r2SCAN meta-GGA gives CoNiSi(001) (Pnma, orthorhombic) a workfunction of 4.60 eV. r2SCAN meta-GGA predicts that the (10-12) surface of Ti10Si3As3 (P-62m) has a workfunction of 4.12 eV. r2SCAN meta-GGA predicts that Fe₅Ir₃(221) (Cmmm, orthorhombic) has a workfunction of 4.94 eV. r2SCAN meta-GGA gives the (110) surface of Ta2ReOs (Fm-3m) a workfunction of 4.75 eV. r2SCAN meta-GGA gives the (20-3) surface of La4IrO7 (C2/m) a workfunction of 3.57 eV. r2SCAN meta-GGA gives B₄Ir₅La₂(133) (Fmmm, orthorhombic) a workfunction of 3.73 eV. r2SCAN meta-GGA gives AlHf₂Nb(210) (Fm-3m, cubic) a workfunction of 3.85 eV. r2SCAN meta-GGA predicts that rhenium dinitride(110) (P2₁/c, monoclinic) has a workfunction of 5.73 eV. r2SCAN meta-GGA predicts that BPd₂Y(11-22) (P6₂22, hexagonal) has a workfunction of 3.96 eV. r2SCAN meta-GGA gives Ba₂Rh₃Sn₅(121) (Ibam, orthorhombic) a workfunction of 2.66 eV. r2SCAN meta-GGA predicts that LiPrSb(102) (Pnma, orthorhombic) has a workfunction of 2.77 eV. r2SCAN meta-GGA gives Pt₈Ti(301) (I4/mmm, tetragonal) a workfunction of 5.41 eV. r2SCAN meta-GGA predicts that the (001) surface of Ca5Ni3 (C2/m) (no spin) has a workfunction of 2.52 eV. r2SCAN meta-GGA predicts that Ga₄Mn₃(11-2) (C2/m, monoclinic) has a workfunction of 4.36 eV. r2SCAN meta-GGA predicts that PtSc₂(010) (Pnma, orthorhombic) has a workfunction of 3.47 eV. r2SCAN meta-GGA gives N₅NaTa₃(043) (Cmcm, orthorhombic) a workfunction of 3.16 eV.